Simulation summary

corundum (alumina), (Ge_{Al} + La_{Al}) complex, charge 0, spin 1/2, about C1 symmetry, nucleus: O with 2 Al at 1.81 to 1.94 Å, 1 Ge at 1.98 Å and 1 La at 2.15 Å, 1.98 Å from the atom with the most spin
functional: DFT-HSE06
remark: this charge is never the stable one
net p spin on the atom (in its PAW sphere): 0.049 electrons

aqueous cleavage of the Zn-O bond of Zn(OH)(H2O)2-OSn(OH)3 (a cluster model of an oxide of In, Ga, Zn or Sn, such as IGZO or ITO) by HF with H3O⁺, 3 further explicit waters, etchant at 1 mol/L, its parts already together, a path on which the metal first binds the new group
functional: PBE0-D3(BJ)/SMD//B3LYP-D4
remark: this method missed its lab check; includes the metal's uptake of water; the metal may hold too few waters; forms with a further bridge, which can be much lower, were left out
Gibbs energy of the product complex relative to the separated reactants (25 °C): -122.9 kJ/mol

Mo (Im-3m), interstitial I, under 1 bar of I2, if no compound forms
functional: PBEsol on rescaled r²SCAN geometries
remark: not checked against measurements; the small cell strains the interstitial, raising its energy
log10 of the solubility in I atoms per host atom (100 °C): -143.8
log10 of the solubility in I atoms per host atom (400 °C): -81.6
log10 of the solubility in I atoms per host atom (800 °C): -52.7

amorphous InZnO_x (In/Zn = 1/2), O atom (bonded to 1 In and 3 Zn; 2.79 Å from the defect) at an O vacancy holding two H (charge 0; as two H on metals; the missing O was bonded to 2 In and 1 Zn; nearest metals Zn at 1.8 Å, In at 1.9 Å, In at 2.4 Å, In at 3.1 Å and Zn at 3.6 Å)
functional: DFT-r2SCAN
remark: such values missed their lab check; a learned potential made the glass
quadrupole coupling C_Q of ¹⁷O: -3.03 MHz
field-gradient asymmetry η: 0.57